CdGa4As4S (space group Cm), gap: own, wavelength: 589, thickness: 500
functional: DFT-r2SCAN
calculated energy of the absorption threshold above the fundamental gap: 0.12 eV
calculated Kane energy parameter of the lowest vertical band-to-band transition: 5.19 eV
n(589 nm): 3.48
optical anisotropy Δn (589 nm): 0.045

In2GeSe (space group I-42d)
functional: HSEsol
formation energy from the elements: -0.28 eV/atom

Co3Fe4Ge (space group R-3m)
functional: DFT-r2SCAN
volume per atom: 11.8 Å³ per atom

SnIn2ZnP4 (space group I-4), temperature: 600, bands: hse06, carriers: holes, doping: 19
functional: r2SCAN's bands fitted to HSE06's (with spin-orbit coupling)
band gap used in the calculation (HSE06 with spin-orbit coupling): 1.43 eV

Ir2Mn (space group Cm)
functional: Meep, on r2SCAN
dense-line contrast of the mask: 92.5 %
mask ΔBF between two pitches: 11.7 nm

orthorhombic indium orthovanadate
functional: r2SCANh
calculated energy band gap: 4.55 eV

lithium metaantimonate (LiSbO3) (space group R-3)
functional: optB86b-vdW
formation energy from the elements: -1.77 eV/atom

CoZr2 (space group I4/mcm), (332) surface plane
functional: DFT-r2SCAN
surface energy: 1.92 J/m^2